Simulation summary

formula & symmetry & system & theory & intraband plasma frequency [eV] \\
\hline
LiMgCdIn & I4/mmm & - & r2SCAN, from the optical spectrum & 7.79 \\
Sc6Ru7Al16 & Fm-3m & - & r2SCAN, from the optical spectrum & 2.57 \\
IrGaGe & F-43m & wavelength: 800, thickness: 10 & PBEsol, from the optical spectrum & 6.78 \\
LiAuSn & F-43m & - & r2SCAN, from the optical spectrum & 7.24 \\
Pd5Cd4Si & P4/mmm & wavelength: 633, thickness: 10 & PBEsol, from the optical spectrum & 5.61 \\
CaPd3P & Pm-3m & wavelength: 800, thickness: 10 & PBEsol, from the optical spectrum & 3.42 \\
LiSn & Pmma & - & r2SCAN, from the optical spectrum & 7.09 \\
MgGa3 & I4/mmm & - & r2SCAN, from the optical spectrum & 8.96 \\
Ag2Cu2Ga6O9 & P21/m & wavelength: 808, thickness: 10 & r2SCAN, from the optical spectrum & 3.48 \\
KBi & Pmma & - & r2SCAN, from the optical spectrum & 3.07 \\
MgHfRh2 & Fm-3m & - & r2SCAN, from the optical spectrum & 3.16 \\
Sc2Sb & P4/nmm & - & r2SCAN, from the optical spectrum & 2.92 \\